Calculated properties

SeOH₂ (No. 29) by rev-vdW-DF2 => volume 12.2 Å³ per atom